gaseous Ru(Me-amd)(CO)2⁺, singlet, cation of: dicarbonyl(N,N'-dimethylacetamidinato)ruthenium; ωB97X-D3(BJ) (remark: a ground state's spin is unsure); largest carbon–ruthenium–nitrogen bond angle: 165 degrees; bond angle ∠(N–Ru–N): 65 degrees